Calculated properties

Calculations on K5AuSb2 (space group R-3m) with DFT-PBEsol (remark: without LO-TO splitting) yield a highest zone-center phonon of 171 cm-1.